Computed values

According to GGA-PBEsol, InYAl2N4 (P-42m) (+0.5% biaxial strain in the (110) plane) has an electron effective mass of 0.21 electron masses.

According to GGA-PBEsol, LaYNb2O8 (C2) (+4.5% shear strain between [100] and [010]) has an electron effective mass of 1.29 electron masses.

According to PW91, Li16Sb2N8O (R-3) has an electron effective mass of 0.43 electron masses.

At the LDA level, Cs2Ni3P2I2 (Fmm2) (at 0.5 GPa) (remark: doubtful) shows an electron effective mass of 0.73 electron masses.